With DFT-r2SCAN, we obtain for Cd2Zn2STe3 in Pm a calculated smallest valence-to-conduction band gap at the same k-point of 0.428 eV.